Within r2SCAN, a neutral Si vacancy (site 6 of 11) in Ge3Si11C2 (P1) (32-atom cell) is found to have an average outward relaxation of the first-neighbor shell around the defect of -0.520 Å and a maximum change in position of a host atom of 1.807 Å.
Sn_Ga in tetragonal Mn2Ir2Co2GaSi (P-4m2, no. 115) (sublattice concentration 1/4) was studied in PBEsol, where its average DOS within approximately ±0.4 eV of the Fermi level equals 0.410 states/eV per atom, its spin polarisation in the vicinity of the Fermi level equals 69.29 %, its net spin magnetic moment per cell equals 37.02 μB and its largest on-site spin moment equals 3.342 μB.
monoclinic Ta2V2C3 (C2/m, no. 12) was studied in r2SCAN, where its average DOS within approximately ±0.2 eV of the Fermi level equals 0.496 states/eV per atom.
Within r2SCAN+rVV10, neutral Vac_V (next to 6 N) in trigonal Nb2VCN2 (P3m1, no. 156) (pure-element reservoirs, 48-atom supercell) (remark: doubtful: it includes the strain energy of another functional's geometry) is found to have an E_f of 2.56 eV.